r2SCAN+rVV10 shifted to the HSE06 gap run on C10H18Cl2O2 in P21 finished: long-wavelength limit of the optical refractive index n_∞ = 1.62, optical dielectric constant = 2.64, index of refraction at 589 nm = 1.64, optical anisotropy Δn in the long-wavelength limit = 0.045, refractive-index anisotropy at 589 nm = 0.048, constringence = 67
r2SCAN+rVV10 run on GaNiTe in R-3m finished: occupation n_3d per Ni atom = 8.9, occupied Ni 3d band centre relative to E_F = -2.16 eV, occupation n_4s per Ga atom = 1.2, occupied Ga 4s band centre relative to E_F = -6.90 eV, occupation n_4p per Ga atom = 2.2, occupation n_5s per Te atom = 1.8
r²SCAN run on In2AuSr in Cmcm finished: lightness in the CIE L*a*b* color space = 81, CIELAB a* (+ red, − green) = -2, b* = -3, CIELAB chroma C* = 4
r2SCAN+U run on AuMnAg2Cl8 in P-1 finished: volume per atom = 23.9 Å³ per atom
r²SCAN run on AcCd2KF8 in I-4m2 finished: energy separation between the two highest valence bands = 0.00 eV
r2SCAN+U run on NpUMn2O8 in Cmmm finished: convex hull distance ΔE_hull = 15 meV atom⁻¹, ρ = 7.61 g/cm^3
r²SCAN run on La2PtCu3As4 in P-4m2 finished: NN Cu–As separation = 2.40 Å, NN Pt–As separation = 2.56 Å, NN La–Pt separation = 3.26 Å
r²SCAN run on Sr2AlGe in Amm2 finished: mean Bader effective charge Q_B of Sr = 1.31 e, mean Bader effective charge Q_B of Al = -0.38 e, mean Bader effective charge Q_B of Ge = -2.23 e